DFT results

Rh in Fm-3m, unsupported (111) film with a thickness of 1.1 nm, made, 5 atomic layers, with 8 N atoms/nm² adsorbed in an ordered layer on the top face, 300 K, current along [10-1] / RPBE on rescaled r2SCAN geometries (remark: not checked against measurements; functionals differ widely on its moments) / ballistic conductance per unit width G/W: 21.8 G₀/nm / Sharvin conductance per unit cross section G_Sh/A: 1.52 ×10¹⁵ S/m² / area-normalized ballistic conductance relative to bulk: 0.673 / ratio of electrical conductivity to that of the bulk for a common constant relaxation time: 0.428 / ballistic conductance ratio G/G_clean (same crystallographic direction): 0.835
the gas-phase dissociation Si(iBu)Cl3 → SiCl3 + iBu / ωB97M-V//ωB97X-D3(BJ) (remark: not checked against measurements) / bond dissociation energy at 0 K: 3.97 eV
one Bi interstitial in carbon-doped oxide (SiCOH) with one in four bridges being CH₂, mean over cells' lowest sites / r2SCAN+rVV10 on r2SCAN geometries (remark: not checked against measurements; the glass is a bond-switching model) / E(+2/+1) - E_VBM: 0.48 eV / E(+1/0) - E_VBM: 1.93 eV / E(0/-1) - E_VBM: 4.22 eV
clean TiN(100) surface, full inhibitor layer of 1,2,4-triazole (bound by triazole → C2H2N3* + ½ H2), 1.78 nm² cell, 5.6 molecules per nm² / r2SCAN+rVV10 / diameter of the largest gap after removing the most weakly bound molecule: 1.8 Å / fraction of surface area covered by the molecules' vdW spheres: 0.94 / widest opening diameter: 1.1 Å / mean molecular height above the surface, measured to the topmost atom: 4.1 Å